{"compound": "SiO2", "space_group": "P61", "system": "(10-12) surface", "method": "r²SCAN", "remark": "may be polar", "surface energy σ [J m-2]": 1.67, "experimental value": "SiO2 (amorphous): mean surface energy 0.259 J/m² (296 K, heat of solution)"}
{"compound": "Sr3Pt on amorphous Al2O3", "method": "r²SCAN with HSE06 band edges", "remark": "a learned potential made the glass; doubtful", "Schottky barrier Φp [eV]": 5.22}
{"compound": "TiTa2GeC2", "space_group": "P63/mmc", "method": "r²SCAN", "atomic volume [Å3/atom]": 12.8}
{"compound": "Pmmn RuB2(001) on C2/m AlNbO4(20-1)", "method": "r²SCAN+rVV10 with HSE06 band edges", "remark": "this method failed a lab check: a barrier's change between two metals on one substrate", "Schottky barrier Φn [eV]": 1.96, "Schottky barrier Φp [eV]": 3.16}